formula & symmetry & method & ΔE(VB1–VB2) [eV] \\
\hline
K$_2$PtS$_{15}$ & Cc & r2SCAN+rVV10 & 0.00 \\
Li6CaCl8 & Fm-3m & DFT (r2SCAN) & 0.00 \\
Ag$_2$BaGeSe$_4$ & I222 & r2SCAN+rVV10 & 1.65 \\
C$_{13}$H$_{15}$BrF$_4$N$_2$ & Cc & r2SCAN+rVV10 & 0.00 \\
Ba3DyRhO6 & R-3c & DFT (r2SCAN) & 0.00 \\
C$_9$H$_8$N$_2$O & P$\bar{1}$ & r2SCAN+rVV10 & 0.04 \\
Ca$_2$O$_6$RhV & P2$_1$/c & DFT (r2SCAN) & 0.00 \\
Sr2BiGaTe5 & Cmc21 & r2SCAN+rVV10 & 0.21 \\
HINa$_2$O$_4$ & Pmn2$_1$ & DFT (r2SCAN) & 0.00 \\
O$_8$SiSn$_6$ & F$\bar{4}$3m & DFT (r2SCAN) & 0.00 \\
Na6ZnS4 & P63mc & DFT (r2SCAN) & 0.10 \\
NaCuSc2Se4 & Cmcm & DFT (r2SCAN) & 0.05 \\
In2TeSe4 & I4/m & r2SCAN+rVV10 & 0.08 \\
KNaNb$_2$O$_6$ & Pm & DFT (r2SCAN) & 0.02 \\
Bi$_3$CeK$_3$S$_8$ & R$\bar{3}$m & r2SCAN+rVV10 & 0.00 \\
BiLaO$_6$Sr$_2$ & C2/m & DFT (r2SCAN) & 0.05 \\
Cs$_2$F$_6$Sn & P$\bar{3}$m1 & DFT (r2SCAN) & 0.00 \\
As$_2$CsGaRb$_2$ & Ibam & r2SCAN+rVV10 & 0.03 \\
CsYTiSe4 & P21/m & r2SCAN+rVV10 & 0.13 \\
ordered In$_{0.8}$Ga$_{0.2}$Br & I4/m & r2SCAN+rVV10 & 0.60 \\
CaLu$_2$O$_4$ & Pnma & DFT (r2SCAN) & 0.00 \\
BeMgP$_4$Si$_2$ & I$\bar{4}$ & DFT (r2SCAN) & 0.00 \\
Ba$_2$CaGa$_2$P$_4$ & C2/m & r2SCAN+rVV10 & 0.08 \\
SrTiGe2O7 & C2 & DFT (r2SCAN) & 0.14 \\
C$_9$H$_{18}$S$_2$Te & P2$_1$ & r2SCAN+rVV10 & 0.00 \\
CrLiO$_4$Rb & P6$_3$ & DFT (r2SCAN) & 0.00 \\
Br$_2$PoSr$_2$ & P$\bar{3}$m1 & r2SCAN+rVV10 & 0.00 \\
KO$_5$Sb$_3$ & P2$_1$/c & DFT (r2SCAN) & 0.08 \\
LiTlHg2S4 & I-42m & r2SCAN+rVV10 & 0.00 \\
Ba$_2$S$_5$TeZn & Cmc2$_1$ & r2SCAN+rVV10 & 0.15 \\
Ag$_2$IO$_6$Y & R$\bar{3}$ & DFT (r2SCAN) & 0.00 \\
C$_{10}$H$_{14}$B$_2$CdCl$_4$N$_2$O$_4$ & P$\bar{1}$ & r2SCAN+rVV10 & 0.00 \\